formula; space group; system; theory; result
cubic hafnium oxysulfide (HfOS); P213, cubic; +3% strain along the [001] axis, no transverse cell relaxation; r2SCAN; "lowest Γ-point phonon frequency excluding acoustic modes (imaginary reported as negative) 101.1 1/cm; relative permittivity εr (electronic contribution, averaged over directions) 6.469; polarization-averaged long-wavelength refractive index 2.543"
orthorhombic Ru3Ir4Co; Amm2, orthorhombic; +3% axial strain in the [100] direction; MACE-MPA-0 (machine-learned potential); "total energy per atom referenced to zero strain 16.08 meV atom⁻¹; applied uniaxial stress (σ > 0 for tension) 12.39 GPa"
trigonal Ca2Al2Te5; P-3m1, trigonal; -; PET-OMAD-S+D3(BJ) (machine-learned potential); cell volume per atom 30.4 Å^3/atom
Rb2MnCl6; Fm-3m; spins parallel; PBEsol; magnetization M 0.33 Bohr magnetons per atom
trigonal Ti3VS3Se5; P3m1, trigonal; +1.5% axial strain in the [1-100] direction; rev-vdW-DF2; ⟨ε⊥⟩ -0.388 %
trigonal RhAgNiAl5; P3m1, trigonal; -; r2SCAN; cell volume per atom 15.1 Å^3/atom
cubic Co4CuSe8; F-43m, cubic; (111) plane strained biaxially by +1%, remaining dimensions unchanged; r2SCAN; "average nearest-neighbour interatomic distance 2.352 angstrom; shortest Se–X distance (X in the first shell) 2.349 angstrom; d_max from Se to its first coordination shell 2.403 angstrom"
rhombohedral Nb3CrC3; R3m, rhombohedral; +1.5% (0001) biaxial strain; WC; computed energy gap 0.00 eV
tetragonal Ti3Co2Cu2; I4/mmm, tetragonal; -; WC; computed energy gap 0.00 eV
trigonal ditantalum nitride (Ta2N); P-31m, trigonal; -1.5% (0001) biaxial strain; r2SCAN; "density of states N(E) averaged over approximately EF ± 0.2 eV 0.326 states/eV per atom; average in-plane normal stress (+ tensile, − compressive) -7.339 GPa"
Zn3SiGe2C3S3; P31m; P31m order with 33% unlike pairs; PBEsol; formation energy per atom -0.05 eV atom⁻¹
tetragonal YSn3; P4/mmm, tetragonal; -; PET-OMat-S (machine-learned potential); highest Γ-point phonon frequency of the simulation cell 138.5 1/cm